First-principles data

Calculations on magnesium oxide (MgO) in R3m with DFT-PBEsol yield a theoretical smallest valence-to-conduction band gap at the same k-point of 3.452 eV. Experiment gives MgO (Fm-3m) a band gap of 7.6 eV. Calculations on Ga2SeSTe in Cc (+3% shear strain between [010] and [001]) with DFT-HSE06 yield a theoretical smallest valence-to-conduction band gap at the same k-point of 2.799 eV, a harmonic mean of the directional hole effective masses of 0.537 m₀ and a median optical transition energy E_med of 5.983 eV.